| Formula | Space group | System | Functional | Remark | Result |
|---|---|---|---|---|---|
| CrO₂ (chromium oxide) | - | (100)-oriented film, about 9 Å thick | GGA-PBEsol | - | DOS near EF (about ±0.2 eV) 0.372 states/eV per atom; spin polarization around the Fermi energy 99.90 %; largest on-site spin moment 2.211 Bohr magnetons |
| Sc₄AlInN₆ (scandium aluminum indium nitride) | Cm | - | GGA-PBEsol | - | average volume per atom 11.0 Å³/atom |
| AlGaN₂ (aluminum gallium nitride) | P4̄m2 | (100) surface, 7.9 Å film | GGA-PBE | - | E_vac − E_VBM 5.45 eV |
| Hf₂CN | R3̄m | S replacing N, 1 in 7 | r²SCAN | - | DOS near EF (about ±0.4 eV) 0.228 states/eV per atom |
| WMoS₂Se₂ | Pm | two-dimensional crystal, 1 layer | HSE06@PBE | - | EA 3.49 eV |
| HfPb₂Si₃N₈ | C2 | - | PET-MAD-S 1.6 (machine-learned potential) | doubtful: the cell and its end members may not have kept one structure | mixing energy relative to Pb₃Si₃N₈ and Hf₃Si₃N₈ in the C2 structure -19.63 meV/atom |
| MgC2 | I4/mmm | (001) surface, 14.1 Å film | SCAN | doubtful: it includes the strain energy of another functional's geometry | γ_surf 1.13 J/m² |
| PbGeSi4 | P3m1 | (11-20) surface, 6.1 Å film | r²SCAN | doubtful: it includes the strain energy of another functional's geometry | γ_surf 0.89 J/m² |